Simulation summary

Task: estimate the r²SCAN with semicore states result for an O atom (bonded to 2 Ga and 1 Zn at 1.82 to 2.20 Å) in a-Ga-Zn-O (cation ratio Ga:Zn = 2:1) (quenched structure 3, no defects) (remark: such values missed their lab check; a learned potential made the glass).
Answer: quadrupole coupling C_Q of ¹⁷O 4.45 MHz

Task: estimate the r²SCAN with semicore states result for an O atom (bonded to 2 In and 1 Ga at 1.84 to 2.14 Å) in a-In-Ga-O (cation ratio In:Ga = 2:1) (quenched structure 7, no defects) (remark: such values missed their lab check; a learned potential made the glass).
Answer: quadrupole coupling C_Q of ¹⁷O 5.59 MHz

Task: estimate the LAK on r²SCAN geometries result for an O atom (bonded to 3 Ga; 2.77 Å from the defect) at interstitial H (charge -1; as H on metal; nearest metals Ga at 1.6 Å, In at 2.3 Å, Ga at 3.0 Å, In at 3.1 Å and Ga at 3.2 Å) in a-In-Ga-O (cation ratio In:Ga = 1:5) (remark: such values missed their lab check; a learned potential made the glass; usually not the lowest form at this charge).
Answer: quadrupole coupling C_Q of ¹⁷O 3.38 MHz

Task: estimate the HSE06 on r²SCAN geometries result for an O atom (bonded to 1 Ga and 3 Zn; 3.10 Å from the defect) at an O vacancy holding one H (charge +1; as H on metal; the missing O was bonded to 1 Ga and 3 Zn; nearest metals Ga at 1.9 Å, Zn at 2.0 Å, Zn at 2.5 Å, Zn at 2.6 Å and Zn at 3.5 Å) in a-Ga-Zn-O (cation ratio Ga:Zn = 1:2) (remark: such values missed their lab check; a learned potential made the glass).
Answer: quadrupole coupling C_Q of ¹⁷O -3.07 MHz

Task: estimate the HSE06 on r²SCAN geometries result for an O atom (bonded to 1 In, 1 Ga and 1 Zn; 3.01 Å from the defect) at an O vacancy holding one H (charge -1; as H on metal; the missing O was bonded to 4 In; nearest metals In at 1.8 Å, In at 1.9 Å, In at 2.1 Å, In at 2.8 Å and Ga at 3.7 Å) in amorphous InGaZnO_x (In/Ga/Zn molar ratio 5/1/3) (remark: such values missed their lab check; a learned potential made the glass; it may ionize in a larger cell; metals trap two of the electrons, and in HSE06 such forms are almost never as stable as charge +1).
Answer: quadrupole coupling C_Q of ¹⁷O -5.49 MHz

Q: What does HSE06 on r²SCAN geometries give for an O atom (bonded to 1 In and 2 Ga; 3.49 Å from the defect) at two interstitial H from a split H2 (charge 0; as one H on metal and a hydroxyl; the metals nearest to either H are Zn at 1.6 Å, Zn at 2.5 Å, In at 2.6 Å, In at 2.6 Å and In at 2.8 Å) in amorphous InGaZnO_x (In/Ga/Zn molar ratio 1/1/2) (remark: such values missed their lab check; a learned potential made the glass)?
A: The quadrupole coupling C_Q of ¹⁷O is 6.56 MHz.

Task: estimate the LAK on r²SCAN geometries result for an O atom (bonded to 1 In and 3 Zn at 1.91 to 2.18 Å) in a-In-Zn-O (cation ratio In:Zn = 1:5) (quenched structure 4, no defects) (remark: such values missed their lab check; a learned potential made the glass).
Answer: quadrupole coupling C_Q of ¹⁷O 1.89 MHz

Q: What does r2SCAN meta-GGA give for an O atom (bonded to 2 Ga and 1 Zn; 3.78 Å from the defect) at interstitial H (charge -1; as H on metal; nearest metals In at 1.9 Å, In at 2.1 Å, Ga at 2.8 Å, In at 3.0 Å and Ga at 3.0 Å) in amorphous InGaZnO_x (In/Ga/Zn molar ratio 1/4/1) (remark: such values missed their lab check; a learned potential made the glass; usually not the lowest form at this charge)?
A: The quadrupole coupling C_Q of ¹⁷O is 3.99 MHz and the field-gradient asymmetry η is 0.75.